HSE06 hybrid DFT predicts that Ba$_{2}$CaB$_{2}$SeS$_{5}$ (Cm, monoclinic) has an average S nearest-neighbor distance of 1.813 Å and an average Se nearest-neighbor distance of 1.948 Å.